| crystal | case | functional | remark | result |
|---|---|---|---|---|
| Mg-doped SiGe (F-43m, 3.7×10²⁰ cm⁻³, 1.56% of Ge sites substituted) | ordered alloy, periodic array of neutral dopants, at the undoped r2SCAN lattice, no spin-orbit coupling | r²SCAN | not checked against measurements; its carriers are neither clearly free nor bound; the valence band edge is ill-defined | calculated mean energy of the minority-spin impurity band in the gap (above the valence band edge) 0.13 eV; calculated bottom of the minority-spin impurity band in the gap (above the valence band edge) -0.02 eV; calculated top of the minority-spin impurity band in the gap (above the valence band edge) 0.30 eV; filling of the minority-spin impurity band in the gap 19 %; share on Mg of the minority-spin impurity band in the gap 4 %; share on Mg's neighbors of the minority-spin impurity band in the gap 27 % |
| α-Ga2O3 (R-3c) with 1.56 % of the Ga atoms substituted by Ce, i.e. 6.5×10²⁰ Ce per cm³ | periodic array of neutral dopants, at the undoped r2SCAN lattice, no spin-orbit coupling | LAK on r²SCAN geometries | not checked against measurements; dopant states pin the Fermi level, so the carrier count is an estimate | calculated mean energy of the minority-spin impurity band in the gap (above the valence band edge) 0.16 eV; calculated bottom of the minority-spin impurity band in the gap (above the valence band edge) 0.14 eV; calculated top of the minority-spin impurity band in the gap (above the valence band edge) 0.18 eV; filling of the minority-spin impurity band in the gap 100 %; share on Ce of the minority-spin impurity band in the gap 7 %; share on Ce's neighbors of the minority-spin impurity band in the gap 47 % |
| diamond (Fd-3m structure) in which aluminum substitutes for 0.781% of the carbon atoms (1.4×10²¹ impurities per cubic centimeter) | periodic array of neutral dopants, at the undoped r2SCAN lattice, no spin-orbit coupling | HSE06 on r²SCAN geometries | not checked against measurements; its carriers are neither clearly free nor bound; the valence band edge is ill-defined | calculated mean energy of the minority-spin impurity band in the gap (above the valence band edge) 0.54 eV; calculated bottom of the minority-spin impurity band in the gap (above the valence band edge) 0.41 eV; calculated top of the minority-spin impurity band in the gap (above the valence band edge) 0.75 eV; filling of the minority-spin impurity band in the gap 56 %; share on Al of the minority-spin impurity band in the gap 14 %; share on Al's neighbors of the minority-spin impurity band in the gap 34 % |
| AlAs (F-43m) with C on 6.25% of the Al sites (1.4×10²¹ cm⁻³) | periodic array of neutral dopants, at the undoped r2SCAN lattice, no spin-orbit coupling | TASK on r²SCAN geometries | not checked against measurements | calculated mean energy of the minority-spin impurity band in the gap (above the valence band edge) 1.78 eV; calculated bottom of the minority-spin impurity band in the gap (above the valence band edge) 1.52 eV; calculated top of the minority-spin impurity band in the gap (above the valence band edge) 1.88 eV; filling of the minority-spin impurity band in the gap 4 %; share on C of the minority-spin impurity band in the gap 25 %; share on C's neighbors of the minority-spin impurity band in the gap 44 % |
| In-doped 4H-SiC (P6₃mc, 1.56% of Si sites substituted, 7.6×10²⁰ cm⁻³) | periodic array of neutral dopants, site beside 4 C (hexagonal), at the undoped r2SCAN lattice, site symmetry 3m, no spin-orbit coupling | LAK on r²SCAN geometries | not checked against measurements; another form is close in energy, and other methods may prefer it; its carriers are neither clearly free nor bound; the valence band edge is ill-defined | calculated mean energy of the minority-spin impurity band in the gap (above the valence band edge) 0.13 eV; calculated bottom of the minority-spin impurity band in the gap (above the valence band edge) 0.04 eV; calculated top of the minority-spin impurity band in the gap (above the valence band edge) 0.23 eV; filling of the minority-spin impurity band in the gap 32 %; share on In of the minority-spin impurity band in the gap 12 %; share on In's neighbors of the minority-spin impurity band in the gap 28 % |
| C-doped AlP (F-43m, 3.8×10²⁰ cm⁻³, 1.56% of Al sites substituted) | periodic array of neutral dopants, at the undoped r2SCAN lattice, no spin-orbit coupling | TASK on r²SCAN geometries | not checked against measurements | calculated mean energy of the minority-spin impurity band in the gap (above the valence band edge) 2.10 eV; calculated bottom of the minority-spin impurity band in the gap (above the valence band edge) 1.88 eV; calculated top of the minority-spin impurity band in the gap (above the valence band edge) 2.16 eV; filling of the minority-spin impurity band in the gap 3 %; share on C of the minority-spin impurity band in the gap 24 %; share on C's neighbors of the minority-spin impurity band in the gap 42 % |